Zn2SnO4 (P4122) with F on 6.25% of the O sites (3.1×10²¹ cm⁻³), periodic array of neutral dopants, site beside 3 Zn and 1 Sn, at the undoped r2SCAN lattice, site symmetry 1, no spin-orbit coupling by HSE06 on r2SCAN geometries (remark: this method missed its lab check; another form is close in energy, and other methods may prefer it) → electron conductivity effective mass 0.566 m_0, intraband plasma frequency 2.74 eV
BAs (F-43m) with Ge on 6.25% of the B sites (2.3×10²¹ cm⁻³), periodic array of neutral dopants, at the undoped r2SCAN lattice, no spin-orbit coupling by HSE06 on r2SCAN geometries (remark: this method missed its lab check) → electron conductivity effective mass 0.386 m_0, intraband plasma frequency 2.86 eV
InGaZnO4 (R3m) with B on 25% of the Zn sites (3.1×10²¹ cm⁻³), crystal with Ga and Zn in separate layers, periodic array of neutral dopants, at the undoped r2SCAN lattice, site symmetry m, no spin-orbit coupling by r2SCAN meta-GGA (remark: the same calculation in HSE06 missed its lab check; the host is distorted throughout the cell; another form is close in energy, and other methods may prefer it) → electron conductivity effective mass 0.689 m_0, intraband plasma frequency 2.48 eV
cerium-doped Zn2SnO4 (P4122) (Ce on 3.12% of Zn sites, 7.7 × 10²⁰ Ce atoms per cm³), uncharged dopants in a regular array, each next to 4 oxygen atoms, r2SCAN lattice as before doping, SOC ignored by TASK on r2SCAN geometries (remark: the same calculation in HSE06 missed its lab check; the relaxation didn't fully converge) → electron conductivity effective mass 0.424 m_0, intraband plasma frequency 1.58 eV
diamond (Fd-3m) with Sb on 3.12% of the C sites (5.5×10²¹ cm⁻³), periodic array of neutral dopants, at the undoped r2SCAN lattice, no spin-orbit coupling by TASK on r2SCAN geometries (remark: the same calculation in HSE06 missed its lab check) → electron conductivity effective mass 0.478 m_0, intraband plasma frequency 4.00 eV
P-doped InGaZnO4 (R3m, 11.1% of Zn sites substituted, 1.4×10²¹ cm⁻³), host crystal with unmixed Ga and Zn layers at its undoped r2SCAN lattice constants, regularly spaced neutral dopants on sites with mirror symmetry only, without spin-orbit effects by LAK on r2SCAN geometries (remark: the same calculation in HSE06 missed its lab check; the host is distorted throughout the cell; another form is close in energy, and other methods may prefer it) → electron conductivity effective mass 0.515 m_0, intraband plasma frequency 1.91 eV
Zn2SnO4 (P4122) with Al on 12.5% of the Zn sites (3.1×10²¹ cm⁻³), periodic array of neutral dopants, site beside 6 O, at the undoped r2SCAN lattice, no spin-orbit coupling by LAK on r2SCAN geometries (remark: the same calculation in HSE06 missed its lab check) → electron conductivity effective mass 0.608 m_0, intraband plasma frequency 2.65 eV